MgCp2 adsorbed on hydroxylated bixbyite In2O3(111), with 3.4 bridging OH per nm², coverage 0.56 per nm², intact | r²SCAN+rVV10 (remark: partly dissociated, with a bond stretched by over 18%; a bond of the surface opens) | shortest bond from adsorbate Mg to surface O 1.94 Å | largest change in Mg-C bond length on adsorption 1.598 Å | largest change in C–C bond distance upon adsorption 0.021 Å | largest change in C-H bond length on adsorption 0.010 Å